Crystal & System & Method & Remark & Bader charge of the Zn atom [e] & Total Bader charge of the ligands [e] & Outward displacement of the Zn atom [Å] & Length of the Zn atom's shortest bond to the surface [Å] & Number of the Zn atom's remaining bonds to the surface \\
\hline
bare wurtzite ZnO(10-10) & top Zn atom (originally bonded to 3 O) carrying 2 dmae (the surface has 2 H on its O atoms; dmae = 2-dimethylaminoethoxide), 1.34 nm² cell & r2SCAN+rVV10 & crowded by its periodic images & 1.32 & -1.20 & 0.31 & 1.94 & 2 \\
δ-ZnCl2(100) & top Zn atom (originally bonded to 4 Cl) carrying 1 CH3CN, 1.82 nm² cell & r2SCAN+rVV10 & - & 1.26 & 0.06 & 0.48 & 2.34 & 4 \\